First-principles data

Formula, Space group, System, Functional, Remark, Result
carbon, Fd-3m, "substitutional F atom, charge -2, spin 1/2, about Cs symmetry, nucleus: C with 4 C at 1.52 to 1.55 Å, 2.31 Å from the atom with the most spin", r2SCAN on HSE06 geometries, in a test radical the isotropic part was over 25% off the all-electron value, ¹³C Fermi contact term a 50.9 MHz; dipolar ¹³C hyperfine coupling constant T (A∥ = a_iso + 2T) 4.46 MHz
4H-carborundum, P6_3mc, "Cl incorporated on the C sublattice neighboring a Si vacancy defect, 4H polytype, charge 0, spin 1/2, on the hexagonal site of C and the quasi-cubic site of Si, about C1 symmetry, nucleus: C with 4 Si at 1.87 to 1.90 Å, 2.93 Å from the atom with the most spin", PBEsol on HSE06 geometries, -, ¹³C Fermi contact term a 11.0 MHz; dipolar ¹³C hyperfine coupling constant T (A∥ = a_iso + 2T) 2.84 MHz; ∫(ρ↑ − ρ↓) dV over the atom's Voronoi cell 0.027 electrons